Simulation summary

## AsPRu (space group Pmn2₁, No. 31), at 300 K
r2SCAN results
phonon frequency at which cumulative κ_lat reaches 50% of the total: 105 cm⁻¹
phonon frequency at which cumulative κ_lat reaches 90% of the total: 202 cm⁻¹

## AgTe₂Y (space group P4̄2₁m, No. 113), at 300 K
r2SCAN+rVV10 results
phonon frequency at which cumulative κ_lat reaches 50% of the total: 25 cm⁻¹
phonon frequency at which cumulative κ_lat reaches 90% of the total: 126 cm⁻¹

## Bi₂O₆Te (space group P2₁/c, No. 14), at 600 K
r2SCAN results
phonon frequency at which cumulative κ_lat reaches 50% of the total: 36 cm⁻¹
phonon frequency at which cumulative κ_lat reaches 90% of the total: 194 cm⁻¹

## K3AcBi2S6 (space group C2/m), at 300 K
r2SCAN+rVV10 results
phonon frequency at which cumulative κ_lat reaches 50% of the total: 31 cm⁻¹
phonon frequency at which cumulative κ_lat reaches 90% of the total: 91 cm⁻¹

## BP₂Rb₃ (space group C2/c, No. 15), at 300 K
r2SCAN+rVV10 results
phonon frequency at which cumulative κ_lat reaches 50% of the total: 25 cm⁻¹
phonon frequency at which cumulative κ_lat reaches 90% of the total: 67 cm⁻¹

## Cl₂Cu₃H₆O₆Zn (space group R3̄m, No. 166), at 300 K
r2SCAN results
phonon frequency at which cumulative κ_lat reaches 50% of the total: 57 cm⁻¹
phonon frequency at which cumulative κ_lat reaches 90% of the total: 120 cm⁻¹

## cochromite (CoCr₂O₄), at 600 K
r2SCAN+U results
phonon frequency at which cumulative κ_lat reaches 50% of the total: 94 cm⁻¹
phonon frequency at which cumulative κ_lat reaches 90% of the total: 248 cm⁻¹

## Ni2SiO4 (space group Pnma), at 300 K
r2SCAN+U results
phonon frequency at which cumulative κ_lat reaches 50% of the total: 77 cm⁻¹
phonon frequency at which cumulative κ_lat reaches 90% of the total: 169 cm⁻¹

## AlBiO₆Pt (space group P3̄1c, No. 163), at 300 K
r2SCAN results
phonon frequency at which cumulative κ_lat reaches 50% of the total: 70 cm⁻¹
phonon frequency at which cumulative κ_lat reaches 90% of the total: 132 cm⁻¹

## CoO₆TeZn₂ (space group C2/c, No. 15), at 300 K
r2SCAN+U results
phonon frequency at which cumulative κ_lat reaches 50% of the total: 53 cm⁻¹
phonon frequency at which cumulative κ_lat reaches 90% of the total: 112 cm⁻¹

## GeO₈Si₃ (space group P3₂21, No. 154), at 300 K
r2SCAN results
phonon frequency at which cumulative κ_lat reaches 50% of the total: 57 cm⁻¹
phonon frequency at which cumulative κ_lat reaches 90% of the total: 167 cm⁻¹

## Cu₂Li₂O₆Te (space group C2/m, No. 12), at 300 K
r2SCAN results
phonon frequency at which cumulative κ_lat reaches 50% of the total: 67 cm⁻¹
phonon frequency at which cumulative κ_lat reaches 90% of the total: 170 cm⁻¹

## CaNiCoF6 (space group P42nm), at 300 K
r2SCAN+U results
phonon frequency at which cumulative κ_lat reaches 50% of the total: 76 cm⁻¹
phonon frequency at which cumulative κ_lat reaches 90% of the total: 220 cm⁻¹

## Ba₄O₃ (space group P4̄3m, No. 215), at 300 K
r2SCAN+rVV10 results
phonon frequency at which cumulative κ_lat reaches 50% of the total: 39 cm⁻¹
phonon frequency at which cumulative κ_lat reaches 90% of the total: 78 cm⁻¹

## FeNi₂O₆Pd (space group R3, No. 146), at 600 K
r2SCAN+U results
phonon frequency at which cumulative κ_lat reaches 50% of the total: 84 cm⁻¹
phonon frequency at which cumulative κ_lat reaches 90% of the total: 201 cm⁻¹

## TaW (space group Fd-3m), at 300 K
r2SCAN results
phonon frequency at which cumulative κ_lat reaches 50% of the total: 114 cm⁻¹
phonon frequency at which cumulative κ_lat reaches 90% of the total: 161 cm⁻¹